First-principles data

MgTeMoO₆ (space group P2₁2₁2) by r2SCAN+rVV10 (remark: doubtful) → hole mass (harmonic mean over directions) 3.389 m_e
MgGa2Se2Te2 (space group P1) by PBEsol → hole mass (harmonic mean over directions) 0.578 m_e, shear modulus (Hill average) 16.65 GPa, Young's modulus (Hill average) 42.40 GPa, Poisson's ratio (Hill average) 0.273, longitudinal speed of sound in a polycrystal 3.316 km/s, transverse speed of sound in a polycrystal 1.852 km/s
Mg2MnI6 (space group P-31m) by SCAN+rVV10 (remark: doubtful) → hole mass (harmonic mean over directions) 1.107 m_e
SrGeN2 (space group I-42d) by PBEsol → hole mass (harmonic mean over directions) 0.848 m_e, shear modulus (Hill average) 57.11 GPa, Young's modulus (Hill average) 147.4 GPa, elastic constant C11 273.7 GPa, elastic constant C12 77.81 GPa
γ-PdCl2 (space group P21/c), sheet, 1 layer by rVV10 → hole mass (harmonic mean over directions) 1.422 m_e
Hf2SnS6 (space group P-31m), sheet, 3 layers by rVV10 → hole mass (harmonic mean over directions) 3.098 m_e
Cs₄CrSe₂S₂ (space group C2) by r2SCAN (remark: doubtful) → hole mass (harmonic mean over directions) 2.379 m_e
Al₃BAs₃P (space group Cm) by r2SCAN → hole mass (harmonic mean over directions) 0.249 m_e, shear modulus (Hill average) 56.26 GPa, Young's modulus (Hill average) 139.4 GPa, energy of mixing from Al3BAs4 and Al3BP4 in the Cm structure -13.72 meV/atom, Poisson's ratio (Hill average) 0.239, Vickers hardness (empirical estimate) 8.495 GPa
CsK2Au3C6 (space group C2/m) by WC → hole mass (harmonic mean over directions) 0.756 m_e
PdPbF₆ (space group R3̄m) by PBEsol (remark: doubtful) → hole mass (harmonic mean over directions) 2.380 m_e
Sn₃Ge₃N₈ (space group Imm2) by rev-vdW-DF2 → hole mass (harmonic mean over directions) 0.772 m_e
Ga₂Al₈P₄Sb₅As (space group C2) by PBEsol → hole mass (harmonic mean over directions) 0.200 m_e, energy of mixing from GaAl4P2As3 and GaAl4P2Sb3 in the Imm2 structure 9.854 meV/atom